We ran DFT (r2SCAN) on a neutral N vacancy (V(N)) in Cr3Mg2N5 (space group P63/mmc, hexagonal) (N-rich) and found that its energy of formation is 0.96 eV. We ran DFT (r2SCAN) on a neutral Te vacancy (V(Te)) in In2Na2Te3 (space group C2/m, monoclinic) and found that its net moment change per monovacancy (ΔM_vac) is 0.00 Bohr magnetons. When Pa3AsN4 (space group R-3m, rhombohedral) is calculated with DFT (r2SCAN), the E_form is -1.85 eV atom⁻¹. When Pt3Ni2Si3 (space group Pbam, orthorhombic) is calculated with DFT (r2SCAN), the density is 12.01 g/cm^3, the energy relative to competing phases is 225 meV/atom, the E_coh is 5.48 eV atom⁻¹ and the Fermi-level density of states is 0.39 per eV per atom. When OsAgO3 (space group R-3c, rhombohedral) is calculated with DFT (r2SCAN), the bulk modulus is 221 GPa. We ran DFT (r2SCAN) on the (111) surface of Sr3IrO6 (space group P21/c) and found that its surface energy per unit area is 1.09 J/m^2. When MgZnAs4 (space group P2221) is calculated with DFT (r2SCAN), the magnetic moment per atom is 0.00 μB per atom. We ran r2SCAN+rVV10 on ZrZnK2Se3S (space group Cm, monoclinic) and found that its E_form is -1.41 eV atom⁻¹. We ran r2SCAN+rVV10 on Re3Mo3Cs2Sb3Se3 (space group P-6, hexagonal) and found that its average volume per atom is 27.2 A^3/atom. When a H interstitial defect (H(i)) in AlInSi2Se4S2 (space group C2, monoclinic) is calculated with r2SCAN+rVV10, against HSE06's band edges, the depth ΔE of the deepest defect level from the closer of Ec and Ev is 0.84 eV, the donor CTL below the CB minimum is 0.84 eV, the acceptor energy level EA measured from the top of the valence band is 1.22 eV and the formation energy of interstitial H⁺ with the Fermi level at the valence band maximum is 0.31 eV. When L21 MnCo2Ge is calculated with DFT (r2SCAN), the average volume per atom is 11.5 A^3/atom. When LaBiO3 (space group Pnma) is calculated with hybrid DFT (HSE06), the average volume per atom is 16.4 A^3/atom.